First-principles data

formula & space group & case & method & remark & thermopower at 900 K for a doping level of 1e+18 cm⁻³ [μV/K] & thermopower at 900 K for a doping level of 1e+19 cm⁻³ [μV/K] & thermopower at 900 K for a doping level of 1e+20 cm⁻³ [μV/K] & thermopower at 900 K for a doping level of 1e+21 cm⁻³ [μV/K] \\
\hline
BaSrNF & R3m & holes & r2SCAN with spin–orbit coupling & The holes are so heavy that they may hop rather than move in bands, which the calculation assumes & 928 & 730 & 532 & 333 \\